Computed values

| Crystal | Case | Method | Remark | Result |
|---|---|---|---|---|
| Hf at an Ti site in a-TiB2 | site-averaged | r2SCAN | not checked against measurements; a learned potential made the glass | substitution energy (against bulk Hf and bulk Ti) 0.39 eV |
| substitutional Sc at a top-layer Si site of the Si-terminated ZrSi2(021) surface | axes c < a < b | r2SCAN+rVV10 on rescaled rev-vdW-DF2 geometries | the same calculation in rev-vdW-DF2 missed its lab check on pure metals | substitution energy (Sc taken from solid Sc, Si returned to solid Si) 0.66 eV; segregation energy (from the like site 5.6 Å deep, negative if this site is favored) -0.56 eV |
| Ga in place of one Ru atom 4.4 Å below the Ru(10-11) surface | - | RPBE on rescaled rev-vdW-DF2 geometries | the same calculation in rev-vdW-DF2 missed its lab check on pure metals | substitution energy (Ga taken from gaseous GaH3 minus 3/2 H2, Ru returned to solid Ru) -1.20 eV |
| substitutional Nb at a top-layer Si site of the Si-terminated PtSi(011) surface | crystal axes b, a, c in order of increasing length | r2SCAN+rVV10 on rescaled rev-vdW-DF2 geometries | the same calculation in rev-vdW-DF2 missed its lab check on pure metals; magnetic, but relaxed without spin | substitution energy (Nb taken from solid Nb, Si returned to solid Si) 2.10 eV; segregation energy (from the like site 5.1 Å deep, negative if this site is favored) 0.17 eV |
| W at an Cu site in a-Cu50Zr50 | site-averaged | RPBE on r2SCAN geometries | not checked against measurements; a learned potential made the glass | substitution energy (against bulk W and bulk Cu) 1.09 eV |
| Sc in place of one Rh atom in the top plane of the Rh(110) surface | - | r2SCAN+rVV10 on rescaled rev-vdW-DF2 geometries | the same calculation in rev-vdW-DF2 missed its lab check on pure metals | substitution energy (Sc taken from solid Sc, Rh returned to solid Rh) -3.18 eV |
| substitutional Nb at the Mo site 1.1 Å below the Si-terminated (112) surface of tetragonal MoSi2 | - | rev-vdW-DF2 | this method missed its lab check on pure metals | substitution energy (Nb taken from solid Nb, Mo returned to solid Mo) 0.01 eV; segregation energy (from the like site 5.0 Å deep, negative if this site is favored) -0.23 eV |
| Pt_Ti defect at a depth of 2.8 Å in Si/Ti-terminated C54-TiSi2(131) | lattice parameters a < b < c | BEEF-vdW on rescaled rev-vdW-DF2 geometries | the same calculation in rev-vdW-DF2 missed its lab check on pure metals | substitution energy (Pt taken from solid Pt, Ti returned to solid Ti) 1.22 eV; segregation energy (from the like site 4.6 Å deep, negative if this site is favored) 0.29 eV |